r2SCAN ΔSCF gives the (Si_Hf + V_O) complex in HfZrO4 (HZO) (Pc) (polar orthorhombic phase, Hf and Zr in alternate (001) planes, charge +2, on the O site with 2 Hf at 2.04 to 2.14 Å and 1 Zr at 2.17 Å, atom: Si with 4 O at 1.66 to 1.70 Å, part of the defect) (remark: such values missed their lab check; the frozen core may make Si's shifts 10 to 20% too large) a Si 2p BE shift referenced to the silicon-on-hafnium defect with charge 0 of -0.02 eV, an initial-state contribution to the Si 2p core-level shift relative to substitutional Si on the Hf site in charge state 0 of 0.04 eV and a final-state screening term in ΔE_B(Si 2p) relative to Si_Hf(q = 0) of -0.06 eV. PBEsol ΔSCF on r2SCAN geometries predicts that the (Al_Si + N_Si) complex in Si (silicon) (charge 0, atom: Si with 1 N at 1.97 Å and 3 Si at 2.39 to 2.42 Å, 2.0 Å from the defect) (remark: such values missed their lab check; one k-point can split like atoms by about 0.3 eV; the frozen core may make Si's shifts 10 to 20% too large) has a ΔE_B(Si 2p) relative to the perfect crystal of 1.07 eV.